Computed values

* hexagonal SiC (silicon carbide) (P6$_{3}$mc), boron on the carbon sublattice at the C core of a basal 30° Shockley partial, 4H polytype, Burgers vector 1/3⟨1-100⟩, line along ⟨11-20⟩, glide plane (0001), core structure: glide set, with its core atoms paired along the line, one defect per 12.3 Å of line: HSE06 on r2SCAN geometries (remark: the same calculation in r2SCAN missed its lab check in Si) segregation energy to the dislocation with E$_{F}$ at VBM + 0.46 eV, sign chosen so that positive means attraction 1.89 eV, segregation energy to the dislocation with E$_{F}$ at VBM + 2.39 eV, sign chosen so that positive means attraction 0.88 eV
* hexagonal GaN (gallium(III) nitride) (P6$_{3}$mc), S substituting for N at a mixed (a+c) threading dislocation, Burgers vector 1/3⟨11-23⟩, line along [0001], glide plane (1-100), lowest core structure found, one defect per 10.4 Å of line: dielectric-dependent r2SCAN hybrid on r2SCAN geometries (remark: the same calculation in r2SCAN missed its lab check in Si; may not be converged with the cell's size) dislocation binding energy of the defect with charge +1, positive if attractive 2.10 eV